Calculated properties

MgAgAl4 (C2/m), +2.4% biaxial strain in the (001) plane, other dimensions held | HSE06 | calculated bandgap: 0.00 eV